Computed values

Formula	Space group	System	Theory	Remark	Result
CuAl$_2$	I4/mcm	freestanding 1.12-nm-thick (101)-oriented thin film, 18 atomic layers, both faces Al-terminated and cut 0.34 Å above the next Cu layer, with 4.3 Cl atoms/nm² adsorbed in an ordered layer on the top face, 300 K, current along [010]	r2SCAN meta-GGA	not checked against measurements	ballistic conductance per unit width G/W 6.77 G₀/nm; Sharvin conductance per unit area 0.467 ×10¹⁵ S/m²; per-area ballistic conductance ratio (G/A)/(G/A)_bulk 0.503; conductivity ratio σ/σ$_{bulk}$ assuming equal, constant relaxation times 0.295
a single P adatom on monolayer 1T-SnS2	-	-	r2SCAN+rVV10	not checked against measurements; may depend on the cell and k-mesh	adsorption energy referenced to the isolated gas-phase atom (negative if bound) -1.254 eV